First-principles data

At the r²SCAN+U+rVV10 level, Mn$_{2}$F$_{7}$ in C2/c shows a net magnetization of 0.00 μB/atom.